Computed values

tetragonal SnCrF₄ (I4₁md) by r²SCAN+U => mean Bader atomic volume of chromium 11.0 Å^3, mean Bader atomic volume of tin 20.5 Å^3, mean Bader atomic volume of fluorine 15.6 Å^3
tetragonal Ga₃CuSm (I4mm) by r2SCAN => mean Bader atomic volume of samarium 19.3 Å^3, mean Bader atomic volume of copper 16.3 Å^3, mean Bader atomic volume of gallium 18.1 Å^3
MgPt2Au (P4/mmm) by r2SCAN => mean Bader atomic volume of magnesium 5.1 Å^3, mean Bader atomic volume of platinum 19.6 Å^3, mean Bader atomic volume of gold 18.9 Å^3
tetragonal In₂AuPt₂ (P4/mbm) by r2SCAN => mean Bader atomic volume of platinum 20.4 Å^3, mean Bader atomic volume of gold 21.6 Å^3, mean Bader atomic volume of indium 15.2 Å^3
monoclinic ordered ScBr₁.₅Cl₀.₅ (C2/m) by r²SCAN+rVV10 => mean Bader atomic volume of scandium 12.2 Å^3, mean Bader atomic volume of bromine 33.8 Å^3, mean Bader atomic volume of chlorine 29.3 Å^3
hexagonal ordered Sc₁.₅In₀.₅N (P6₃/mmc) by r2SCAN => mean Bader atomic volume of scandium 10.2 Å^3, mean Bader atomic volume of indium 30.9 Å^3, mean Bader atomic volume of nitrogen 14.7 Å^3
AlP3O9 (P-3c1) by r2SCAN => mean Bader atomic volume of aluminum 3.1 Å^3, mean Bader atomic volume of phosphorus 2.8 Å^3, mean Bader atomic volume of oxygen 15.8 Å^3
tetragonal Al₂AgIr₂NiTi₂ (P-4m2) by r2SCAN => mean Bader atomic volume of titanium 9.2 Å^3, mean Bader atomic volume of nickel 14.5 Å^3, mean Bader atomic volume of iridium 26.1 Å^3, mean Bader atomic volume of silver 17.5 Å^3, mean Bader atomic volume of aluminum 6.3 Å^3
BaMgNiF7 (P21/c) by r²SCAN+U => mean Bader atomic volume of barium 23.0 Å^3, mean Bader atomic volume of magnesium 4.5 Å^3, mean Bader atomic volume of nickel 7.0 Å^3, mean Bader atomic volume of fluorine 13.1 Å^3
BaCa3Mg4 (P4/mmm) by r2SCAN => mean Bader atomic volume of barium 34.2 Å^3, mean Bader atomic volume of calcium 19.2 Å^3, mean Bader atomic volume of magnesium 44.9 Å^3
monoclinic Au₄Sr₃Si₂ (C2/m) by r2SCAN => mean Bader atomic volume of strontium 19.2 Å^3, mean Bader atomic volume of gold 30.6 Å^3, mean Bader atomic volume of silicon 22.5 Å^3
ScCo2Si3 (C2/m) by r2SCAN => mean Bader atomic volume of scandium 10.6 Å^3, mean Bader atomic volume of cobalt 13.8 Å^3, mean Bader atomic volume of silicon 13.6 Å^3
orthorhombic ordered K₀.₅Na₀.₂₅Li₀.₂₅I (Imma) by r²SCAN+rVV10 => mean Bader atomic volume of potassium 22.1 Å^3, mean Bader atomic volume of sodium 10.3 Å^3, mean Bader atomic volume of lithium 4.7 Å^3, mean Bader atomic volume of iodine 57.3 Å^3
rhombohedral HfAg₃Y₃Se₈ (R-3m) by r²SCAN+rVV10 => mean Bader atomic volume of silver 19.4 Å^3, mean Bader atomic volume of yttrium 15.1 Å^3, mean Bader atomic volume of hafnium 13.4 Å^3, mean Bader atomic volume of selenium 31.8 Å^3
rhombohedral Hg₄Mg₂CeLa (R-3m) by r2SCAN => mean Bader atomic volume of lanthanum 22.6 Å^3, mean Bader atomic volume of cerium 21.8 Å^3, mean Bader atomic volume of magnesium 8.7 Å^3, mean Bader atomic volume of mercury 34.4 Å^3
orthorhombic OsNaO₃ (Pnma) by r2SCAN => mean Bader atomic volume of sodium 7.5 Å^3, mean Bader atomic volume of osmium 10.6 Å^3, mean Bader atomic volume of oxygen 12.0 Å^3
cubic AlNi₆Sc₁₂ (Im-3) by r2SCAN => mean Bader atomic volume of scandium 14.1 Å^3, mean Bader atomic volume of nickel 24.1 Å^3, mean Bader atomic volume of aluminum 39.7 Å^3
RbIrPbH6 (P3m1) by r2SCAN => mean Bader atomic volume of rubidium 27.7 Å^3, mean Bader atomic volume of iridium 20.7 Å^3, mean Bader atomic volume of lead 28.3 Å^3, mean Bader atomic volume of hydrogen 8.7 Å^3
MgCrO4 (C2/m) by r2SCAN => mean Bader atomic volume of magnesium 4.8 Å^3, mean Bader atomic volume of chromium 7.1 Å^3, mean Bader atomic volume of oxygen 15.5 Å^3
tetragonal RhFeLaSi₂ (I-4m2) by r2SCAN => mean Bader atomic volume of lanthanum 20.3 Å^3, mean Bader atomic volume of iron 13.6 Å^3, mean Bader atomic volume of rhodium 19.7 Å^3, mean Bader atomic volume of silicon 16.3 Å^3
monoclinic Au₄Y₃Ge₂ (C2/m) by r2SCAN => mean Bader atomic volume of yttrium 15.3 Å^3, mean Bader atomic volume of gold 25.6 Å^3, mean Bader atomic volume of germanium 21.3 Å^3
Rb2Zn3GeP4 (C222) by r2SCAN => mean Bader atomic volume of rubidium 27.5 Å^3, mean Bader atomic volume of zinc 13.7 Å^3, mean Bader atomic volume of germanium 15.3 Å^3, mean Bader atomic volume of phosphorus 29.7 Å^3
Na2MgMnF6 (P21/c) by r²SCAN+U => mean Bader atomic volume of sodium 8.2 Å^3, mean Bader atomic volume of magnesium 4.4 Å^3, mean Bader atomic volume of manganese 9.8 Å^3, mean Bader atomic volume of fluorine 14.7 Å^3
tetragonal SnCdCu₂Te₄ (I-42m) by r²SCAN+rVV10 => mean Bader atomic volume of copper 17.2 Å^3, mean Bader atomic volume of cadmium 24.2 Å^3, mean Bader atomic volume of tin 26.6 Å^3, mean Bader atomic volume of tellurium 38.2 Å^3